gas-phase conversion of Hf(NH2)3F to Hf(NH2)4 via protonolysis by NH3 with release of HF / ωB97X-D3(BJ) / length of the first reactant's hafnium–fluorine bond undergoing reaction: 1.94 Å / Hf–F Mayer bond order in the first reactant (reacting bond): 0.96 / Hirshfeld atomic charge on hafnium in reactant 1: 0.84 e / separation between the H and N atoms of the second reactant's reacting bond: 1.01 Å / Mayer bond order (MBO) of the reactive H–N bond in the second reactant: 1.00